## BO4P in C222_1
DD-r2SCANH results
DD-r2SCANH minimum direct gap minus fundamental gap: 0.00 eV

## LiBa2B5O10 in P21/m
DD-r2SCANH with spin-orbit coupling results
DD-r2SCANH minimum direct gap minus fundamental gap: 0.28 eV

## Cd2P2Sr2Te in R-3m
DD-r2SCANH with spin-orbit coupling results
DD-r2SCANH minimum direct gap minus fundamental gap: 0.01 eV

## AgFRaSe in Cmme
DD-r2SCANH with spin-orbit coupling results
DD-r2SCANH minimum direct gap minus fundamental gap: 0.02 eV

## CsTaS3 in P63mc
DD-r2SCANH with spin-orbit coupling results
DD-r2SCANH minimum direct gap minus fundamental gap: 0.00 eV

## Li2BaSnS4 in I-42m
DD-r2SCANH with spin-orbit coupling results
DD-r2SCANH minimum direct gap minus fundamental gap: 0.00 eV

## Ba2ScSbO6 in Fm-3m
DD-r2SCANH with spin-orbit coupling results
DD-r2SCANH minimum direct gap minus fundamental gap: 0.06 eV

## B2O3 in P61
DD-r2SCANH results
DD-r2SCANH minimum direct gap minus fundamental gap: 0.00 eV

## Pt2S3Tl in P-3m1
DD-r2SCANH with spin-orbit coupling results
DD-r2SCANH minimum direct gap minus fundamental gap: 0.12 eV

## KNa2PO4 in I-42m
DD-r2SCANH results
DD-r2SCANH minimum direct gap minus fundamental gap: 0.23 eV

## I2OTa in C2/m
DD-r2SCANH with spin-orbit coupling results
DD-r2SCANH minimum direct gap minus fundamental gap: 0.15 eV

## monoclinic ClKO3
DD-r2SCANH results
DD-r2SCANH minimum direct gap minus fundamental gap: 0.00 eV

## orthorhombic perovskite O3PbSr
DD-r2SCANH with spin-orbit coupling results
DD-r2SCANH minimum direct gap minus fundamental gap: 0.00 eV

## Rb2O in P21/c
DD-r2SCANH with spin-orbit coupling results
DD-r2SCANH minimum direct gap minus fundamental gap: 0.00 eV

## YF3 in P31c
DD-r2SCANH with spin-orbit coupling results
DD-r2SCANH minimum direct gap minus fundamental gap: 0.00 eV

## BaPb2F6 in P-3m1
DD-r2SCANH with spin-orbit coupling results
DD-r2SCANH minimum direct gap minus fundamental gap: 0.09 eV

## Ba2LaTaO6 in I4/m
DD-r2SCANH with spin-orbit coupling results
DD-r2SCANH minimum direct gap minus fundamental gap: 0.13 eV

## O7STi2 in Pna2_1
DD-r2SCANH results
DD-r2SCANH minimum direct gap minus fundamental gap: 0.02 eV

## CdO4Rb2Sn in I-4
DD-r2SCANH with spin-orbit coupling results
DD-r2SCANH minimum direct gap minus fundamental gap: 0.00 eV

## Br4CuGa in P-42c
DD-r2SCANH with spin-orbit coupling results
DD-r2SCANH minimum direct gap minus fundamental gap: 0.00 eV

## Cd3CsLiO4 in P2_1/m
DD-r2SCANH with spin-orbit coupling results
DD-r2SCANH minimum direct gap minus fundamental gap: 0.06 eV

## BeF4Li2 in P6_3
DD-r2SCANH results
DD-r2SCANH minimum direct gap minus fundamental gap: 0.06 eV

## PbZrF6 in Cmme
DD-r2SCANH with spin-orbit coupling results
DD-r2SCANH minimum direct gap minus fundamental gap: 0.11 eV

## AlF4Li in Cmcm
DD-r2SCANH results
DD-r2SCANH minimum direct gap minus fundamental gap: 0.07 eV

## N2PbSi in Pna2_1
DD-r2SCANH with spin-orbit coupling results
DD-r2SCANH minimum direct gap minus fundamental gap: 0.25 eV

## ferroelectric H2KO4P
DD-r2SCANH results
DD-r2SCANH minimum direct gap minus fundamental gap: 0.03 eV

## As2O6Sr in P6_3/mcm
DD-r2SCANH with spin-orbit coupling results
DD-r2SCANH minimum direct gap minus fundamental gap: 0.27 eV

## Rb2S6Sb2Ti in P-3
DD-r2SCANH with spin-orbit coupling results
DD-r2SCANH minimum direct gap minus fundamental gap: 0.06 eV

## BaAlF5 in P212121
DD-r2SCANH with spin-orbit coupling results
DD-r2SCANH minimum direct gap minus fundamental gap: 0.02 eV

## NaHSO4 in P1
DD-r2SCANH results
DD-r2SCANH minimum direct gap minus fundamental gap: 0.42 eV

## AlBiO3 in Cm
DD-r2SCANH with spin-orbit coupling results
DD-r2SCANH minimum direct gap minus fundamental gap: 0.48 eV

## Li2BeSiO4 in Pc
DD-r2SCANH results
DD-r2SCANH minimum direct gap minus fundamental gap: 0.29 eV